## orthorhombic MgGePAs [I2₁2₁2₁, #24]
LDA results
conduction-band effective mass: 0.11 m0

## tetragonal ZrTa₂Nb₃ [P4/mmm, #123]
PET-OMAD-S (machine-learned potential) results
remark: without LO-TO splitting
highest Γ-point phonon frequency: 190 cm⁻¹

## tetragonal Rh₂ZnIn₂ [P4/mbm, #127], neutral missing In atom, periodic cell with 30 atoms
r2SCAN results
D(E) averaged from about 0.4 eV below to about 0.4 eV above EF: 0.334 states/eV per atom

## tetragonal InAu₇Ge₂ [I4/mmm, #139]
optPBE-vdW results
D(E) averaged from about 0.2 eV below to about 0.2 eV above EF: 0.349 states/eV per atom

## tetragonal W₂Ir₃RhAl₂ [I4mm, #107]
HSE06 results
D(E) averaged from about 0.4 eV below to about 0.4 eV above EF: 0.185 states/eV per atom
Hill-averaged shear modulus GH: 183.9 GPa
Young's modulus (Voigt–Reuss–Hill average): 458.8 GPa
highest Γ-point phonon frequency of the simulation cell: 383.0 cm⁻¹
WRh₂Al–WIr₂Al mixing energy (P4/mmm endmembers as reference): -4.902 meV/atom
νH: 0.248

## monoclinic TiAu₄ [C2/m, #12], substitutional Pb on the Ti site, site fraction 1/6
TM results
D(E) averaged from about 0.4 eV below to about 0.4 eV above EF: 0.510 states/eV per atom

## hcp nickel (112̄0), 7.3 Å thick
PBEsol results
D(E) averaged from about 0.2 eV below to about 0.2 eV above EF: 1.706 states/eV per atom
electron spin polarization in an energy window around EF: -82.55 %
largest local spin magnetic moment μ_spin: 0.814 Bohr magnetons

## zinc aluminate spinel [Fd3̄m, #227]
RS-DDH results
theoretical largest gap near EF: 7.284 eV
theoretical energy gap between occupied and unoccupied states: 7.284 eV

## orthorhombic WVS₃Se [Imm2, #44], neutral Se antisite on the W site, periodic cell with 24 atoms
r2SCAN results
D(E) averaged from about 0.4 eV below to about 0.4 eV above EF: 0.256 states/eV per atom
electron spin polarization in an energy window around EF: -24.51 %
net magnetic moment of the simulation cell (spin only): 3.892 Bohr magnetons
largest local spin magnetic moment μ_spin: 1.006 Bohr magnetons

## trigonal Au₃CuIn₂Sn₆ (101̄0) [P3̄m1, #164], 11.4 Å thick
r2SCAN+D3(BJ) results
vacuum work function: 4.27 eV

## NaRuBi2O6 [P21/c]
SevenNet-l3i5 (machine-learned potential) results
remark: not the ground state
Hill-averaged shear modulus GH: 31.14 GPa
Young's modulus (Voigt–Reuss–Hill average): 78.82 GPa
νH: 0.266
longitudinal acoustic velocity (polycrystalline average): 3.602 km/s
speed of sound (shear waves, polycrystal): 2.034 km/s
Debye characteristic temperature from elastic data: 279.0 K

## tetragonal LaAgOSe [P4/nmm, #129]
HISS results
theoretical Eg (direct): 2.588 eV
reciprocal of the direction-averaged inverse hole effective mass: 0.547 m0